[G0W0@r2SCAN] rock-salt NaBr [Fm-3m], on the r2SCAN+rVV10 structure: theoretical electronic band gap = 7.3 eV; vs experiment: band gap = 7.5 eV (rock-salt, approximate)
[PBE0] Sn₂BaS₅ [Pccn, no. 56], on the r2SCAN+rVV10 structure: theoretical electronic band gap = 3.2 eV; vs experiment: Sn2BaS5 (orthorhombic): band gap = 2.35 eV (single crystal, approximate value)
[r2SCAN0] PbFe12O19 [P63/mmc], on the r2SCAN+U structure: theoretical electronic band gap = 4.2 eV; vs experiment: band gap = 2.3 eV (n-type electrode)
[vdW-DF3-opt2] ThSi2-type BaGe2 [I41/amd]: theoretical electronic band gap = 0.0 eV; vs experiment: BaGe2 (orthorhombic, Pnma): band gap = 1.0 eV
[HSEsol] KZn₄B₃O₉ [P2/c, no. 13]: theoretical electronic band gap = 4.7 eV
[AM05] wurtzite BeO: theoretical electronic band gap = 7.5 eV; vs experiment: band gap = 10.6 eV
[G0W0@HSE06] tetragonal AuCsCl₃ perovskite, on the r2SCAN+rVV10 structure: theoretical electronic band gap = 1.4 eV
[PBE0] rhombohedral B4C [R-3m], on the r2SCAN structure: theoretical electronic band gap = 3.2 eV; vs experiment: band gap = 2.09 eV (optical measurements)